Simulation summary

formula; symmetry; system; experimental value; functional; remark; result
ZnGaGeN3; P21; -; -; r²SCAN; -; volume per atom 11.4 A^3/atom
TlHg3Cd3SnSb3Se12; R3; -; -; r²SCAN+rVV10; -; "ρ_calc 6.14 g/cc; energy relative to competing phases 26 meV atom⁻¹; energy of cohesion 2.70 eV atom⁻¹"
Cs2Tl2PdSn2Te9; No. 132; -; -; r²SCAN+rVV10; -; volume per atom 35.2 A^3/atom
Hf2N; No. 164; spin-orbit: if heavy; -; Ziman's formula (on r²SCAN's electron-phonon coupling, with PBEsol's spin-orbit correction); -; r2SCAN phonon-limited temperature coefficient of resistivity α at 300 K with any correction for spin-orbit coupling 0.390 % per K
TiRuO4; P21/c; -; -; r²SCAN; -; bulk modulus B 245 GPa
Li6Cu16Si7; Fm-3m; -; -; r²SCAN; -; CIELAB a* − b* 10
InSi2P (010) surface; No. 29; -; -; r²SCAN+rVV10; -; surface energy 0.82 J m⁻²
WTc3 (211) surface; No. 131; -; -; r²SCAN; -; E_vac − E_F 4.52 eV
G-La2Si2O7; P21/c; (103) surface; -; r²SCAN; -; surface energy 1.03 J m⁻²
PdAlGe; No. 38; -; -; r²SCAN; -; formation energy per atom -0.29 eV atom⁻¹
Mn3SbTe2; No. 8; wavelength: 633, thickness: 10; -; r²SCAN, for the best-conducting or the mean polarisation; above a zero of ε1 at 0.95 eV that is too damped to count; lowest plasmon energy for the electric field along the most conductive direction or averaged over directions 14.00 eV
Co2Sn5; No. 15; -; -; r²SCAN; -; bulk modulus B 94 GPa
YAg3OCl4; No. 129; -; -; r²SCAN; -; computed direct gap E_g^dir 2.93 eV
AuVO3; Pm-3m; -; -; r²SCAN; -; "root mean square Fermi velocity 2.11 10⁵ m/s; plasma frequency along the a axis 1.43 eV; b-axis plasma energy ħω_p 1.43 eV; Drude plasma frequency for E ∥ c 1.43 eV"
Ag2BeGeS4; No. 82; -; -; r²SCAN; -; bulk modulus B 71 GPa
LiBe2AlS4; No. 7; temperature: 300; -; Boltzmann equation in r²SCAN; -; "r2SCAN BTE lattice thermal conductivity at 300 K, averaged over x, y and z 27.46 W m⁻¹ K⁻¹; minimum over directions of the r2SCAN lattice thermal conductivity (LTC) at 300 K 24.6 W m⁻¹ K⁻¹; max-to-min anisotropy ratio of the phonon thermal conductivity at 300 K from r²SCAN BTE calculations 1.23; average frequency-normalised phonon linewidth at 300 K (Boltzmann transport, r2SCAN) 0.63 %; off-diagonal fraction κ_OD/κ_L at 300 K (BTE, r2SCAN) 0.50 %"
DyMgNi4; F-43m; -; -; r²SCAN; -; "intermediate-to-maximum principal plasma frequency ratio 1; integrated solar absorptance A_sol of an optically flat surface 37 %; T_vis (daylight, 10 nm thick film) 30 %; LSPR quality factor −ε′/ε″ (λ = 633 nm) 0.67; reflectance R at λ = 633 nm 67 %; ΔR between polarizations at 633 nm 0 points"
MgAl2SiP4; No. 82; temperature: 300; -; HSE; -; lattice thermal cond. κ_latt ∥ c (T = 300 K, HSE06, Boltzmann eq.) 40.43 W m⁻¹ K⁻¹
MnTiGeO5 (001) surface; No. 62; -; -; r²SCAN+U; -; surface energy 0.68 J m⁻²
K3Na4Mn12Ga4As12Te4; No. 164; -; -; r²SCAN; -; computed VBM–CBM gap 0.00 eV
BeSiP2; I-42d; -; -; HSE; -; computed direct gap E_g^dir 1.85 eV
MgMoO4; No. 2; -; MgMoO4 (C2/m): formation enthalpy = -1401.2 kJ/mol (298 K); r²SCAN; -; formation energy per atom -2.47 eV atom⁻¹
Ag2MgSnSe4; No. 7; temperature: 300; -; r²SCAN; -; lattice thermal conductivity κ_L in the c direction at 300 K from the phonon BTE with the r2SCAN functional 0.54 W m⁻¹ K⁻¹
Zr2TiB6; P6/mmm; -; -; r²SCAN; -; "modulus of elasticity in shear 244 GPa; elastic modulus (E) 550 GPa"
NdRhSe3; No. 11; -; -; r²SCAN; -; "modulus of elasticity in shear 30 GPa; elastic modulus (E) 79 GPa"
MgGa2SnAs4; No. 82; -; -; r²SCAN+rVV10; -; formation energy per atom -0.40 eV atom⁻¹
Sr2NiH6; Cmce; -; -; r²SCAN; -; volume per atom 11.2 A^3/atom
Mg5ZnSb4; No. 24; -; -; r²SCAN; -; net magnetization 0.00 Bohr magnetons per atom
Al6(C3H8N6)F20·2H2O; P1; gap: G0W0; -; the Bethe-Salpeter equation (on r²SCAN's bands); -; "lowest singlet exciton binding energy from the Bethe–Salpeter equation 2.286 eV; splitting between the lowest singlet and the lowest bright exciton 1128 meV; offset above S_1 of the lowest singlet exciton that is not optically dark 0.000 meV; singlet–triplet exchange splitting of the lowest exciton 1342.5 meV"
RuOs3Al12; No. 25; -; -; HSE; -; formation energy per atom -0.58 eV atom⁻¹
Ba3LaSb3; R3c; -; -; r²SCAN+rVV10; -; net magnetization 0.00 Bohr magnetons per atom
HgSi2O5; No. 14; -; -; r²SCAN; -; bulk modulus B 22 GPa